Simulation summary

According to DFT-r2SCAN, a Zn atom (bonded to 4 O; 2.89 Å from the defect) at interstitial H (charge -1; as a hydroxyl; nearest metals Zn at 2.3 Å, Zn at 2.4 Å, Ga at 2.4 Å, Zn at 2.7 Å and Zn at 2.9 Å) in amorphous In-Ga-Zn-O (In:Ga:Zn = 1:3:6) (remark: not checked against measurements; a learned potential made the glass; metals trap two of the electrons, and in HSE06 such forms are almost never as stable as charge +1; without the cell's charged background, about 0.2 eV higher per unit of positive charge; with the core hole its sign may differ) has an initial-state ΔBE(Zn 1s) vs. the Zn mean in the defect-free film of 0.01 eV and an initial-state zinc 1s core-electron binding energy minus that of the same atom without the defect of 0.01 eV.
At the ωB97M-V//ωB97X-D3(BJ) level, the removal of one chlorine atom from an isolated CrOCl4 molecule to leave CrOCl3 (remark: not checked against measurements; spin-contaminated) shows a bond dissociation energy (BDE) at 0 K of 0.55 eV.
At the harmonic transition-state theory on RPBE//rev-vdW-DF2 level, the loss of one H atom from adsorbed CH3N(C)CHCH to the Al/Co-terminated CoAl(110) surface, leaving CH3N(C)CHC* and H* (remark: the program warned about an electronic state) shows a log10 k_f(200 °C) in s⁻¹ of 11.3, a log10 k_f(300 °C) in s⁻¹ of 11.7, a log10 k_f(400 °C) in s⁻¹ of 12.0 and a base-10 logarithm of the per-site reverse rate constant in s⁻¹ at 300 °C and unit coverages of 7.5.
According to PBEsol + Landauer transport, C interstitial at the asymmetric Σ27 (1 -4 1)/(-11 -4 5) grain boundary in bcc Mo (θ = 35.4°) (site at rank 7 of 67 in descending stability according to a machine-learned interatomic potential, solute atoms per area 0.79 nm⁻²) (remark: the same calculation in r2SCAN missed its lab check on pure metals' clean boundaries) has a solute contribution to the specific grain boundary resistance of 0.039 fΩ m², an area-normalized resistance of 0.948 fΩ m², a mean reflection coefficient for electrons arriving from the (1 -4 1) grain of 54.7 %, a mean reflection coefficient for electrons arriving from the (-11 -4 5) grain of 54.1 % and a conductance per area from the Landauer formula of 0.5742 ×10¹⁵ S/m².